{"compound": "tetragonal Ba-In-Sn compound Ba2In7Sn", "space_group": "P-4m2, #115", "method": "r2SCAN meta-GGA", "lattice constant a [Å]": 5.081, "lattice constant c [Å]": 11.87, "density [g/cm³]": 6.484, "mean distance to the nearest neighbour [Å]": 3.096, "shortest distance from Sn to its first shell of neighbours [Å]": 2.980, "longest distance from Sn to its first shell of neighbours [Å]": 2.980}
{"compound": "Mn6ZnGeN2", "space_group": "P4/mmm", "method": "DFT (PBEsol)", "lattice constant a [Å]": 3.723, "lattice constant c [Å]": 7.457, "density [g/cm³]": 7.965, "mean distance to the nearest neighbour [Å]": 2.009}
{"compound": "rhombohedral Ge2Si5C5Sn2", "space_group": "R3m, #160", "method": "r2SCAN meta-GGA", "lattice constant a [Å]": 3.427, "lattice constant c [Å]": 60.59, "density [g/cm³]": 4.714, "mean distance to the nearest neighbour [Å]": 2.016}
{"compound": "C2I4O2Pt2", "space_group": "C2/c", "method": "HSE06+D3", "lattice constant a [Å]": 10.68, "lattice constant b [Å]": 9.448, "lattice constant c [Å]": 13.08, "density [g/cm³]": 5.163, "mean distance to the nearest neighbour [Å]": 1.872, "β of the conventional cell [°]": 111.6}
{"compound": "CoPd5", "space_group": "R32", "system": "-3% biaxial strain in the (0001) plane", "method": "DFT (PBEsol)", "lattice constant a [Å]": 4.552, "lattice constant c [Å]": 13.68, "density [g/cm³]": 11.99, "mean distance to the nearest neighbour [Å]": 2.624, "shortest distance from Co to its first shell of neighbours [Å]": 2.628, "longest distance from Co to its first shell of neighbours [Å]": 2.737}
{"compound": "cubic Nb-Ni compound NbNi2", "space_group": "Fd-3m, #227", "method": "r2SCAN meta-GGA", "lattice constant a [Å]": 6.730, "density [g/cm³]": 9.164, "mean distance to the nearest neighbour [Å]": 2.516, "shortest distance from Ni to its first shell of neighbours [Å]": 2.380, "longest distance from Ni to its first shell of neighbours [Å]": 2.380}
{"compound": "tetragonal Ta-Nb-Rh compound Ta3Nb2Rh", "space_group": "P4/mmm, #123", "method": "r2SCAN meta-GGA", "lattice constant a [Å]": 3.267, "lattice constant c [Å]": 9.713, "density [g/cm³]": 13.32, "mean distance to the nearest neighbour [Å]": 2.813, "shortest distance from Nb to its first shell of neighbours [Å]": 2.829, "longest distance from Nb to its first shell of neighbours [Å]": 3.315}
{"compound": "monoclinic SnS (tin sulfide)", "space_group": "P2_1/m, #11", "system": "+1.5% biaxial strain in the (010) plane", "experiment": "unstrained SnS (Pnma): density 5.27 g/cm³", "method": "HSE06 hybrid DFT", "lattice constant a [Å]": 4.403, "lattice constant b [Å]": 3.985, "lattice constant c [Å]": 6.088, "density [g/cm³]": 4.923, "mean distance to the nearest neighbour [Å]": 2.630, "shortest distance from S to its first shell of neighbours [Å]": 2.630}
{"compound": "C8H6Se2", "space_group": "P21/c", "method": "HSE06+D3", "lattice constant a [Å]": 9.425, "lattice constant b [Å]": 5.841, "lattice constant c [Å]": 8.045, "density [g/cm³]": 2.129, "mean distance to the nearest neighbour [Å]": 1.214, "β of the conventional cell [°]": 113.6}
{"compound": "orthorhombic CrB2 (chromium boride)", "space_group": "Cmmm, #65", "system": "spins 90° spiral", "experiment": "CrB2 (P6/mmm): density 5.15 g/cm³", "method": "DFT (PBEsol)", "lattice constant a [Å]": 2.933, "lattice constant b [Å]": 5.102, "lattice constant c [Å]": 2.999, "density [g/cm³]": 5.447, "mean distance to the nearest neighbour [Å]": 1.885}
{"compound": "monoclinic C5H5I3Zr", "space_group": "P2_1/m, #11", "system": "at 1.5 GPa", "method": "HSE06+D3", "lattice constant a [Å]": 7.014, "lattice constant b [Å]": 11.37, "lattice constant c [Å]": 6.939, "density [g/cm³]": 3.598, "mean distance to the nearest neighbour [Å]": 1.528, "mean distance from the I site to its first shell of neighbours [Å]": 2.990}
{"compound": "triclinic Ba2HfBiO6 (barium hafnium bismuth oxide)", "space_group": "P-1, #2", "method": "r2SCAN meta-GGA", "lattice constant a [Å]": 6.019, "lattice constant b [Å]": 6.021, "lattice constant c [Å]": 6.039, "density [g/cm³]": 8.088, "mean distance to the nearest neighbour [Å]": 2.224, "shortest distance from O to its first shell of neighbours [Å]": 2.069}